Calculations on the conversion of [WO3(OH)]⁻ and C6H6O into [WO2(C6H5O)(OH)2]⁻ in water (ligand, in any protonation state: phenolate) with LC-ωPBE-D3(BJ)/SMD//B3LYP-D4 with no outer waters (remark: not checked against measurements, and ωB97M-V/SMD's mean absolute error on binding constants is 9.3 log units) yield a log10(Keq) at T = 25 °C of -3.8.
Calculations on an O atom (neighbours In at 2.09 Å (which has 4 O), In at 2.17 Å (6 O), In at 2.19 Å (5 O), In at 2.27 Å (6 O)) in amorphous mixed oxide of indium, gallium and zinc in the atomic proportions 4:1:1 (defect-free, quenched sample 7, 1 eV broadening, energy scale calibrated to ZnO's measured peak) with LAK with a full core hole on r²SCAN geometries (remark: such values missed their lab check; a learned potential made the glass) yield a rising-edge energy at 0.25 Mb in the O K-edge absorption spectrum of 531.68 eV, a spectral centroid Ec of the oxygen K-edge absorption in the range 528 to 548 eV of 538.07 eV, an energy position of peak 1 of 3 in the O K-edge X-ray absorption near-edge structure of 533.3 eV, an O K-edge absorption peak energy (2nd of 3 peaks) of 536.6 eV and an energy of the 3rd of 3 absorption maxima at the oxygen K edge of 539.7 eV.
Calculations on an O atom (bonded to 2 Si at 1.62 Å with an angle of 165°; 5.5 Å from the defect's centre; 4.3 Å into the amorphous SiO2 from the interface) at an O vacancy (charge 0; 1.3 Å into the amorphous SiO2 from the interface) in a stack of a-SiO2/β-Ga2O3(-201) with r²SCAN ΔSCF on HSE06 geometries (remark: atoms' shifts narrowly missed their lab check; one small model of the interface) yield a defect-induced shift in the O 1s binding energy of the same atom of -0.24 eV.
Calculations on the recoil ejection of O from the surface of initially bare Al(110), then modified (added O: 4.4 per nm²) (kick along the outward normal to the O atom, which has 2 O-Al bonds to the surface and is outermost, 0.90 nm² cell at 0 K) with RPBE on r²SCAN geometries (remark: the same calculation in r2SCAN missed its lab check on differences between elements' cohesive energies) yield a frozen-geometry removal energy E_rem of neutral O of 8.00 eV.
With r²SCAN+rVV10, we obtain for an unsupported 6-cation-layer (001) slab cleaved from ferroelectric o-Hf0.5Zr0.5O2 (Pca21) (polar axis c, Hf and Zr in alternate planes, 1×2 cell, with 2 × (OH⁻ added on the positive face and H⁺ added on the negative face), doped with 1 Ba for Hf and 1 O vacancy per 53 Å² cell, dopants in the outermost cation layer at the polarization's positive face) (remark: not checked against measurements; includes a lasting rearrangement of the host) a mean effective coordination number (ECoN) of Ba of 7.3, a mean Ba–ligand bond length of 2.781 Å, an average Bader effective charge of Ba of 1.64 e, a smallest separation between barium and a vacant oxygen site of 1.49 Å and an average bond vector change in regions remote from the dopants of 0.01 Å.
Calculations on gadolinium-doped wurtzite GaN (33.3% of cation sites) ((0001) film at 0% biaxial strain, one quasi-random Ga32Gd16N48 cell, uniform polarization reversal through the layered hexagonal structure) with r²SCAN (remark: the same calculation in r2SCAN+rVV10 missed its lab check; real films switch at far lower fields) yield a homogeneous-switching coercive field from the path's steepest slope, forward of 29.6 MV/cm and a homogeneous-switching coercive field from the path's steepest slope, backward of 30.1 MV/cm.
With r²SCAN, we obtain for a Ga atom (bonded to 4 O; 3.42 Å from the defect) at an O vacancy holding one H (charge +1; as H on metal; the missing O was bonded to 1 In and 2 Zn; nearest metals Zn at 1.9 Å, Zn at 2.0 Å, In at 2.1 Å, In at 3.3 Å and Ga at 3.4 Å) in amorphous mixed oxide of indium, gallium and zinc in the atomic proportions 3:1:2 (remark: such values missed their lab check; a learned potential made the glass) a gallium-71 quadrupolar coupling C_Q of 21.3 MHz and a quadrupolar asymmetry of 0.26.
With HSE, we obtain for a Ge atom (bonded to 1 F at 1.76 Å, 2 Si at 2.37 to 2.44 Å and 1 Ge at 2.47 Å; bonded to the added F; 1.5 Å into the Si0.25Ge0.75 from the interface) at a Ge dangling bond (backed by two Si and one Ge) with added F (charge 0; 0.6 Å into the Si0.25Ge0.75 from the interface) in a stack of relaxed-Si0.25Ge0.75(001)/SiO2 heterostructure (remark: one small model of the interface; the alloy is an ordered stand-in) an IAO partial charge on Ge in the ground state of 0.48 e.